Simulation summary

With dielectric-dependent range-separated hybrid r2SCAN, we obtain for W-site Ti in free-standing 2H-WSe2 single layer a most stable charge state for EF at midgap of -1 e, a most positive thermodynamically stable charge of 1 e and a lower limit of the stable charge-state range of -2 e.
Calculations on S-site Ni in free-standing 2H-MoS2 single layer with rev-vdW-DF2 yield a most stable charge state for EF at midgap of 0.00 e.
With r2SCAN+rVV10, we obtain for Nb-doped 2H-MoSe2 monolayer (free-standing) with Nb replacing Mo and a neighbouring adsorbed H atom a most stable charge state for EF at midgap of 0.00 e.